DFT results

phosphorus pentoxide (Fdd2)
functional: r2SCAN, for one domain at 0 K
absolute value of the piezoelectric charge constant d$_{33}$ along the c axis: 11.2 pC/N

NaCaLaN$_2$ (P3m1)
functional: r2SCAN+rVV10, for one domain at 0 K
absolute value of the piezoelectric charge constant d$_{33}$ along the c axis: 13.6 pC/N

Li2CdOCl2 (Cmc21)
functional: r2SCAN, for one domain at 0 K
absolute value of the piezoelectric charge constant d$_{33}$ along the c axis: 15.4 pC/N

Ba$_5$O$_4$(O$_2$) (I4mm)
functional: r2SCAN, for one domain at 0 K
absolute value of the piezoelectric charge constant d$_{33}$ along the c axis: 36.8 pC/N

LiMgH3 (R3c)
functional: r2SCAN, for one domain at 0 K
absolute value of the piezoelectric charge constant d$_{33}$ along the c axis: 1.5 pC/N

Ca$_7$Mg$_5$Te$_4$O$_{24}$ (R3)
functional: r2SCAN, for one domain at 0 K
absolute value of the piezoelectric charge constant d$_{33}$ along the c axis: 14.3 pC/N

Sm$_3$NbO$_7$ (Ama2)
functional: r2SCAN, for one domain at 0 K
absolute value of the piezoelectric charge constant d$_{33}$ along the c axis: 36.0 pC/N

Li$_4$(BH$_4$)Cl$_3$ (P31c)
functional: r2SCAN, for one domain at 0 K
absolute value of the piezoelectric charge constant d$_{33}$ along the c axis: 16.7 pC/N